Calculated properties

- GaNiGe (space group P4/nmm, tetragonal): DFT (r2SCAN) unit-cell edge length a 3.994 Å, c-axis length 5.436 Å, mass density 7.699 g/cm3, average nearest-neighbour interatomic distance 2.470 Å, Ni–neighbour distance averaged over the 12 closest atoms 2.599 Å
- CoCu2 (space group C2/m), on the lattice of IrCu2: PET-OMat-S (machine-learned potential) lowest zone-center optical phonon frequency (negative if imaginary) 103.6 cm⁻¹